DFT results

Ga-Zn-O in the amorphous phase (Ga:Zn at. ratio 1:2), Zn atom (neighbours O at 1.89, 1.92, 2.01 and 2.04 Å; nearest metal Zn at 3.01 Å; 2.33 Å from the defect) at interstitial H (charge +1; as a hydroxyl; nearest metals Zn at 2.3 Å, Zn at 2.4 Å, Ga at 2.5 Å, Zn at 2.5 Å and Zn at 2.5 Å) / r2SCAN ΔSCF (remark: not checked against measurements; a learned potential made the glass; without the cell's charged background, about 0.2 eV higher per unit of positive charge) / Zn 2p binding energy relative to the average for zinc in the defect-free film 0.24 eV
a-InGaZnO (In:Ga:Zn = 3:2:1), Zn atom (neighbours O at 2.01, 2.02, 2.04, 2.15 and 2.22 Å; nearest metal Ga at 2.96 Å; 3.84 Å from the defect) at an O vacancy (charge +2; the missing O was bonded to 1 In and 2 Ga; nearest metals Ga at 1.7 Å, In at 2.3 Å, Ga at 2.9 Å, Ga at 3.0 Å and In at 3.5 Å) / r2SCAN ΔSCF (remark: not checked against measurements; a learned potential made the glass; without the cell's charged background, about 0.2 eV higher per unit of positive charge) / Zn 2p binding energy relative to the average for zinc in the defect-free film 0.14 eV
In-Zn-O in the amorphous phase (In:Zn at. ratio 2:1), Zn atom (neighbours O at 1.93, 2.04 and 2.11 Å; H at 1.70 Å; nearest metal Zn at 2.73 Å; 1.7 Å from the defect) at an O vacancy holding one H (charge +1; as H on metal; the missing O was bonded to 1 In and 2 Zn; nearest metals Zn at 1.9 Å, In at 1.9 Å, Zn at 2.4 Å, In at 3.4 Å and In at 3.5 Å) / LAK ΔSCF on r2SCAN geometries (remark: not checked against measurements; a learned potential made the glass; without the cell's charged background, about 0.2 eV higher per unit of positive charge) / Zn 2p binding energy relative to the average for zinc in the defect-free film 0.87 eV
a-InGaZnO (In:Ga:Zn = 1:1:2), Zn atom (neighbours O at 1.91, 1.97, 1.98 and 2.06 Å; nearest metal Zn at 2.89 Å), defect-free, quenched sample 7 / HSE06 ΔSCF on r2SCAN geometries (remark: not checked against measurements; a learned potential made the glass) / Zn 2p binding energy relative to the average for zinc in the defect-free film -0.40 eV